{"compound": "Cd2Zn2Y2Mg", "space_group": "No. 12", "method": "HSE06", "density of states within about 0.4 eV of the Fermi level [states/eV per atom]": 0.481, "shear modulus (Hill average) [GPa]": 27.19, "Young's modulus (Hill average) [GPa]": 70.75, "highest zone-centre vibration of the computed cell [cm⁻¹]": 266.1, "Poisson's ratio (Hill average)": 0.301, "longitudinal speed of sound in a polycrystal [km/s]": 4.030}